Computed values

## ordered GaP0.6Sb0.4 (#160), +1.6% [11-20] uniaxial strain, lateral dimensions fixed
PBEsol results
lowest optical phonon at the zone centre (negative if imaginary): 36.05 cm⁻¹

## CuPN2 (#122), -3.6% [001] uniaxial strain, lateral dimensions fixed
PBEsol results
lowest optical phonon at the zone centre (negative if imaginary): 117.8 cm⁻¹
mean electronic relative permittivity: 6.799
long-wavelength refractive index (mean over directions): 2.608
birefringence (extraordinary less ordinary index): -0.062

## Nb8AsP7 (Cmm2)
SevenNet-0 (machine-learned potential) results
lowest optical phonon at the zone centre (negative if imaginary): 69.29 cm⁻¹

## In5N3As2 (C2)
r2SCAN results
lowest optical phonon at the zone centre (negative if imaginary): 74.54 cm⁻¹

## ZrTaFe2 (P4/mmm)
PBEsol results
lowest optical phonon at the zone centre (negative if imaginary): 97.47 cm⁻¹

## BiTlF6 (#148), (10-10)-plane biaxial strain: +2.4%
r2SCAN results
lowest optical phonon at the zone centre (negative if imaginary): 48.74 cm⁻¹
mean electronic relative permittivity: 2.897
long-wavelength refractive index (mean over directions): 1.702

## PbTe3 (#123), constrained to the SnTe3 lattice
LDA results
lowest optical phonon at the zone centre (negative if imaginary): 35.17 cm⁻¹

## InAlGa2Sb4 (#38)
PBEsol results
lowest optical phonon at the zone centre (negative if imaginary): 31.89 cm⁻¹

## NaInSe2 (#164)
PBEsol results
lowest optical phonon at the zone centre (negative if imaginary): 99.88 cm⁻¹

## Hf2ZrSeTe5 (P3m1), at 6 GPa
r²SCAN+D3(BJ) results
lowest optical phonon at the zone centre (negative if imaginary): 30.43 cm⁻¹

## Ti2V2Ru (#166)
MACE-MPA-0 (machine-learned potential) results
lowest optical phonon at the zone centre (negative if imaginary): 134.1 cm⁻¹

## RbMgH2F (#123)
r2SCAN results
lowest optical phonon at the zone centre (negative if imaginary): 165.0 cm⁻¹
mean electronic relative permittivity: 2.858
long-wavelength refractive index (mean over directions): 1.691
birefringence (extraordinary less ordinary index): -0.079

## ordered In0.25Al0.75Sb (#156)
PBEsol results
lowest optical phonon at the zone centre (negative if imaginary): 31.19 cm⁻¹
mean lattice thermal conductivity at 300 K: 12.52 W/(m K)
lattice thermal conductivity across the c axis at 300 K: 14.47 W/(m K)
lattice thermal conductivity along the c axis at 300 K: 8.614 W/(m K)
mean lattice thermal conductivity at 300 K with a single isotope of each element: 12.66 W/(m K)

## CaLaPdAu (#38)
MACE-MPA-0 (machine-learned potential) results
lowest optical phonon at the zone centre (negative if imaginary): 59.34 cm⁻¹

## PbAs2Te4 (#166), constrained to the GeAs2Te4 lattice
optB88-vdW results
lowest optical phonon at the zone centre (negative if imaginary): 42.62 cm⁻¹

## CaMgTe2 (#166)
HSE06 results
lowest optical phonon at the zone centre (negative if imaginary): 78.69 cm⁻¹

## AuRhF4 (#65), constrained to the AgRhF4 lattice
rVV10 results
lowest optical phonon at the zone centre (negative if imaginary): -87.79 cm⁻¹

## PtAu3 (#123), constrained to the NiAu3 lattice
r2SCAN results
lowest optical phonon at the zone centre (negative if imaginary): 91.06 cm⁻¹

## Au2AsPO8 (#5)
PBEsol results
lowest optical phonon at the zone centre (negative if imaginary): 87.51 cm⁻¹
mean electronic relative permittivity: 4.152
long-wavelength refractive index (mean over directions): 2.038

## B2 NiMn (#221), uniaxial [111] strain of +3%
HISS results
lowest optical phonon at the zone centre (negative if imaginary): 230.1 cm⁻¹

## IGZO (#160), uniaxial [11-20] strain of -3%
PBEsol results
lowest optical phonon at the zone centre (negative if imaginary): 83.67 cm⁻¹

## Sc6TaSbO2 (#225), constrained to the Sc6TaNbO2 lattice
SevenNet-0 (machine-learned potential) results
lowest optical phonon at the zone centre (negative if imaginary): -242.7 cm⁻¹

## FrK4Br5 (Immm)
PET-MAD-S 1.6+D3(BJ) (machine-learned potential) results
lowest optical phonon at the zone centre (negative if imaginary): 23.32 cm⁻¹

## Ta2Si3C5 (#156)
SevenNet-l3i5 (machine-learned potential) results
lowest optical phonon at the zone centre (negative if imaginary): 50.75 cm⁻¹

## PdTe2 (P-3m1), +2% uniaxial strain along [11-20]
rev-vdW-DF2 results
lowest optical phonon at the zone centre (negative if imaginary): 71.85 cm⁻¹

## theta-alumina, at 3 GPa
r2SCAN results
lowest optical phonon at the zone centre (negative if imaginary): 200.0 cm⁻¹
mean lattice thermal conductivity at 300 K: 43.70 W/(m K)
mean lattice thermal conductivity at 300 K with a single isotope of each element: 43.79 W/(m K)
measured: Al2O3 (α, R-3c) at ambient pressure: thermal conductivity 30 W/(m K) (298 K)

## CeAg2Ga (Fm-3m)
PBEsol+D3 results
lowest optical phonon at the zone centre (negative if imaginary): 95.64 cm⁻¹

## Zr3SiSe (Cmcm)
MACE-MPA-0 (machine-learned potential) results
lowest optical phonon at the zone centre (negative if imaginary): 59.72 cm⁻¹

## MgIrGa (I4mm)
BLYP results
lowest optical phonon at the zone centre (negative if imaginary): 150.0 cm⁻¹

## In4NP2Bi (#156)
PET-MAD-S 1.6 (machine-learned potential) results
lowest optical phonon at the zone centre (negative if imaginary): 20.40 cm⁻¹

## KSrBi (F-43m)
PBEsol results
lowest optical phonon at the zone centre (negative if imaginary): 91.90 cm⁻¹
birefringence (extraordinary less ordinary index): 0.000

## copper(I) phosphide (#221)
r2SCAN results
lowest optical phonon at the zone centre (negative if imaginary): -107.7 cm⁻¹